1. Mo$_3$Si (space group Pm$\bar{3}$n), bound He–vacancy pair, with the vacancy on the Si site,, He surrounded by 2 Mo and 4 Si, one Mo atom transferred from the Mo to the Si sublattice: r2SCAN shortest He-Mo distance 2.26 Å, shortest He-Si distance 2.70 Å, distance of He from the nearest ideal Mo site (a vacated one) 0.03 Å